zinc-blende GaSb (F-43m), interstitial Mn by r²SCAN+rVV10 (remark: this charge state isn't settled) => manganese Bader net charge at a total defect charge of +2 0.88 e, manganese Bader net charge at a total defect charge of +1 0.69 e